DFT results

* Cr2SbP2 in P63/mmc: vdW-DF2 (remark: doubtful: it includes the strain energy of another functional's geometry) formation energy per atom 0.53 eV/atom
* Sr$_2$PdO$_3$ in Immm, -1.5% equibiaxial strain in (100): DFT (r2SCAN) wavenumber of the lowest-lying optical phonon at the Brillouin zone centre (negative if imaginary) -122.8 cm-1
* Mg$_6$HgSn in P4/mmm: r2SCAN+rVV10 (remark: doubtful: it includes the strain energy of another functional's geometry) formation energy per atom -0.14 eV/atom
* Sr$_2$ScTaO$_6$ in Pmm2: MACE-MPA-0 (machine-learned potential) formation energy per atom -3.30 eV/atom
* In$_4$P$_3$Cl$_3$ in Cm: MACE-MPA-0 (machine-learned potential) formation energy per atom -0.51 eV/atom
* hexagonal close-packed Zr, +2% axial strain along [11$\bar{2}$0] at fixed cross-section: DFT (PBE) (remark: without LO-TO splitting) highest-frequency Γ mode without LO–TO splitting 142 cm-1
* 2H-TaS2 in P63/mmc: PBE+D3(BJ) DOS near E$_F$ (about ±0.2 eV) 0.739 states/eV per atom
* Ca4ZnO5 in I4/mmm, +0.8% uniaxial strain along [001]: rigid-ion Morse (force field) volume per atom 13.0 A^3/atom
* Pb$_6$SeTe$_5$ in C2/m, +2.4% equibiaxial strain in (100): HSE06@PBE computed energy gap 0.85 eV
* MoCr$_2$Pb$_6$ in C222: PET-OMat-S (machine-learned potential) (remark: not the ground state; without LO-TO splitting) highest-frequency Γ mode without LO–TO splitting 126 cm-1
* ordered Ga$_{1.5}$Al$_{0.5}$O$_3$ in Cm, +3% shear deformation between [100] and [010]: SevenNet-0 (machine-learned potential) E(ε) − E(0) 2.613 meV/atom, τ 2.649 GPa
* ordered Ge$_2$PBr$_{0.5}$Cl$_{0.5}$, two-dimensional crystal, +6% in-plane uniaxial strain perpendicular to the shortest lattice vector, other dimensions fixed: DFT (LDA) (remark: doubtful) electron affinity (EA) 4.55 eV